4H-silicon carbide, Ga–Si defect pair (Ga_Si–Si_C), 4H polytype, charge 0, spin 1/2, on the hexagonal site of Si and the quasi-cubic site of C, about Cs symmetry, nucleus: C with 3 Si at 1.85 to 1.86 Å and 1 Ga at 1.95 Å, 3.28 Å from the atom with the most spin
functional: DD-PBE0 on HSE06 geometries
¹³C Fermi contact term a: 5.02 MHz
axial component b of the carbon-13 hyperfine tensor (A∥ = a + 2b): 4.56 MHz
site spin magnetisation (Voronoi-cell integration): 0.040 electrons

C (space group Fd-3m), Be on C's site next to Ge on C's site, charge -1, spin 1/2, about C3v symmetry, nucleus: C with 4 C at 1.53 to 1.55 Å, 4.95 Å from the atom with the most spin, mean of 3 alike
functional: DD-PBE0 on HSE06 geometries
¹³C Fermi contact term a: 18.0 MHz
axial component b of the carbon-13 hyperfine tensor (A∥ = a + 2b): 1.95 MHz
site spin magnetisation (Voronoi-cell integration): 0.016 electrons